DFT results

[r2SCAN] tetragonal Hf0.5Zr0.5O2:Y,Ta (P42/nmc, 6.25% Y and 6.25% Ta relative to all cations), clamped to the polar phase's (001) plane at 0% biaxial strain, in its own lowest orientation, one quasi-random Hf14Zr14Y2Ta2O64 cell (remark: not checked against measurements; the tetragonal cell is distorted, and is tetragonal only on average): average ion-clamped dielectric constant ε∞ = 4.85
[transition-state theory on ωB97M-V//r²SCAN+rVV10] amorphous SiO2 surface with 4.1 OH nm⁻², etch step (*O)3Si(OH) + HCl(g) → (*O)2SiCl(OH) + *OH (HCl breaking the Si-O back bond), at a site where one Si atom starts bonded to O at 1.60, O at 1.63, O at 1.64, O at 1.64 Å, 1.45 nm² cell (remark: r2SCAN+rVV10 missed its lab check on barriers; one patch of a glass that a learned potential made; one site of one small amorphous model; the surface is metastable, as it has a lower form): log10 of the pseudo-first-order rate constant in s⁻¹ per free site, from the gas at 1 Torr and 25 °C = -17.3, log10 of the pseudo-first-order rate constant in s⁻¹ per free site, from the gas at 1 Torr and 250 °C = -8.9, log10 of the pseudo-first-order rate constant in s⁻¹ per free site, from the gas at 1 Torr and 600 °C = -4.4, log10 of the rate constant (s⁻¹) from the adsorbed state at 25 °C = -12.9, log10 of the rate constant (s⁻¹) from the adsorbed state at 250 °C = -2.4, log10 of the rate constant (s⁻¹) from the adsorbed state at 600 °C = 3.2